Calculated properties

thermal ALD of CuAl on Al/Cu-terminated η2-CuAl(001) (axes b < c < a) from [Cu(Me-amd)]2, then Al(CH3)2Cl, then H2, doses: 10 Pa for 2 s then 100 Pa for 10 s then 100 Pa for 10 s, with 5 s purges, Me-amd: N,N'-dimethylacetamidinate by a mean-field microkinetic model on rev-vdW-DF2 (worse than guessing on published processes) (remark: this model missed its lab check; growth from the precursor alone may be false; the precursor already loosens a ligand as it lands; the model has no sink for the precursor's carbon, so any that stays limits growth; saturation is unsure, as dense layers rebuild the surface; no growth of CuAl, with solid C favoured; that may be false, as this functional puts deposition too far uphill) -> net Al gain per ALD cycle at a substrate temperature of 100 °C 0.00 atoms/nm², net Cu gain per ALD cycle at a substrate temperature of 100 °C 0.0098 atoms/nm²
thermal ALD recipe for NiAl that alternates NiCl₂ (first) and AlH₃(N(CH₃)₃) (second) on (110)-oriented, Al/Ni-terminated NiAl, doses: 10 Pa for 2 s then 100 Pa for 10 s, with 5 s purges by a mean-field microkinetic model on RPBE//rev-vdW-DF2 (worse than guessing on published processes) (remark: this model missed its lab check; growth may be false or begin too cold, as the functionals may put it too far downhill; growth from the precursor alone may be false; unlimited, CVD-like growth from an endless supply of gas, off the film's composition; the amount may depend on the film's assumed reach; the co-reactant alone keeps depositing its own metal) -> net Al gain per ALD cycle at a substrate temperature of 300 °C 1.2e+07 atoms/nm², net Ni gain per ALD cycle at a substrate temperature of 300 °C 30 atoms/nm²